Au2AgLa in Pmmn by r²SCAN => ε2^inter(0.5 eV) 60, ε2^inter(0.75 eV) 39, ε2^inter(1 eV) 29, ε2^inter(1.25 eV) 23, ε2^inter(1.5 eV) 21, ε2^inter(2 eV) 16
Pd3La2Si2 in C2/m by r²SCAN => cell volume per atom 20.1 A^3/atom
HfLi2K2Se4 in C2/m by r²SCAN => formation energy from the elements -1.53 eV atom⁻¹
Ag4Pd in C2/m by r²SCAN => ε2^inter(0.5 eV) 10, ε2^inter(0.75 eV) 3.4, ε2^inter(1 eV) 2.1, ε2^inter(1.25 eV) 2.0, ε2^inter(1.5 eV) 3.7, ε2^inter(2 eV) 7.3